{"compound": "trigonal Hf2TiSe3Te3", "space_group": "P3m1, no. 156", "method": "r2SCAN+D3(BJ)-ATM", "remark": "doubtful", "density of states within about 0.4 eV of the Fermi level [states/eV per atom]": 0.241}
{"compound": "orthorhombic VAu7Cu8", "space_group": "Fmmm, no. 69", "system": "two solute atoms near each other", "method": "DFT-r2SCAN", "density of states within about 0.4 eV of the Fermi level [states/eV per atom]": 0.368}
{"compound": "trigonal Nb4Mo5", "space_group": "P-3m1, no. 164", "system": "neutral vacant molybdenum site (next to 1 Mo and 7 Nb), Nb-rich limit, 36-atom supercell", "method": "r2SCAN+SOC", "remark": "doubtful: it includes the strain energy of another functional's geometry", "formation energy [eV]": 2.99}
{"compound": "monoclinic Au5In(110)", "space_group": "P2/m, no. 10", "system": "11.4-Å-thick slab", "method": "vdW-DF3-opt1", "remark": "doubtful: the cells may differ in a second way, such as a distortion that only some of them made, so their differences needn't come from the stated change", "density of states within about 0.2 eV of the Fermi level [states/eV per atom]": 0.273}
{"compound": "CaPt2GaSi", "space_group": "Cmme", "system": "Fe substituting for Pt (5-fold site), 1 in 12", "method": "DFT-HSE06", "remark": "doubtful: it includes the strain energy of another functional's geometry", "substitution energy [eV]": 2.80}
{"compound": "Hf3Zr2S6Se4", "space_group": "P3m1", "system": "neutral Hf vacancy (next to 6 Se), 45-atom cell, from the pure elements", "method": "MACE-MPA-0+D3(BJ) (machine-learned potential)", "formation energy [eV]": 7.15}
{"compound": "MnAl12", "space_group": "Im-3", "system": "Pd substituting for Al, 1 in 24", "method": "mTASK", "density of states within about 0.4 eV of the Fermi level [states/eV per atom]": 0.317}
{"compound": "tetragonal Fe2Pt", "space_group": "I41/amd, no. 141", "method": "EV93", "theoretical band gap [eV]": 0.00}
{"compound": "monoclinic Sn2Si5", "space_group": "C2/m, no. 12", "system": "neutral vacant tin site (next to 3 Si and 1 Sn), Sn-rich limit, 42-atom supercell", "method": "MACE-MPA-0 (machine-learned potential)", "formation energy [eV]": 1.80}
{"compound": "hexagonal SrHf3N4", "space_group": "P63/mmc, no. 194", "system": "phosphorus dopant on a nitrogen site (6-fold site), 1 out of 24", "method": "r2SCAN+rVV10", "remark": "doubtful: it includes the strain energy of another functional's geometry", "substitution energy [eV]": 3.06}
{"compound": "rhombohedral YFeGe2", "space_group": "R-3m, no. 166", "system": "neutral vacant yttrium site, cell size N_atoms = 32", "method": "DFT-r2SCAN", "remark": "not the ground state; doubtful", "net spin moment of the cell [μB]": 18.02}
{"compound": "hexagonal SrZnSi", "space_group": "P-6m2, no. 187", "method": "DFT-HSE06", "theoretical band gap [eV]": 0.00}